First-principles data

Task: estimate the MACE-MPA-0 (machine-learned potential) result for tetragonal NaIn3P2Se2 [No. 115].
Answer: enthalpy of formation -0.52 eV atom⁻¹

Q: What does PBEsol give for trigonal BeCd2Zn3Te6 [No. 156]?
A: The enthalpy of formation is -0.35 eV atom⁻¹.

Q: What does LAK give for PbZnTe2 [P-4m2] (remark: doubtful: it includes the strain energy of another functional's geometry)?
A: The enthalpy of formation is -0.41 eV atom⁻¹.

Task: estimate the PBEsol result for orthorhombic Cs2TaNbO6 [No. 44] (remark: doubtful: it relaxed to a cell whose proportions differ from the given one's by over 8%).
Answer: enthalpy of formation -2.48 eV atom⁻¹

Q: What does r2SCAN+SOC give for monoclinic Nb4MoWC2N4 [No. 8]?
A: The enthalpy of formation is -0.78 eV atom⁻¹.

Task: estimate the PBEsol result for monoclinic GaB3P3Sb [No. 8].
Answer: enthalpy of formation -0.11 eV atom⁻¹

Task: estimate the BEEF-vdW result for tetragonal LiAgGa2S4 [No. 121].
Answer: enthalpy of formation -0.82 eV atom⁻¹

Task: estimate the PBEsol result for tetragonal Li2ZnF4 [No. 139].
Answer: enthalpy of formation -2.48 eV atom⁻¹